Computed values

compound, case, method, remark, result
amorphous InGaZnO4, "O atom (bonded to 1 Ga and 2 Zn; 2.56 Å from the defect) at an O vacancy (charge 0; the missing O was bonded to 1 In, 1 Ga and 2 Zn; nearest metals Ga at 1.8 Å, In at 2.3 Å, Zn at 2.5 Å, Zn at 2.5 Å and Zn at 3.2 Å)", HSE06 on r2SCAN geometries, such values missed their lab check; a learned potential made the glass, ¹⁷O C_Q 4.76 MHz
a-SiO₂ (F coverage: 4.1 nm⁻²), "full inhibitor layer of aniline (bound by aniline + F* → C6H6N* + HF), lateral cell area 1.45 nm², 3.4 molecules per square nanometre", rev-vdW-DF2//r2SCAN+rVV10, r2SCAN+rVV10 missed its lab check on layers' densities and losses; one patch of a glass that a learned potential made; the full layer is unfavourable at 200 °C and 100 Pa; the slab has a lower form; this layer may not form, mean reaction energy per molecule 0.47 eV; energy change on re-adsorption of the most loosely bound inhibitor molecule 0.46 eV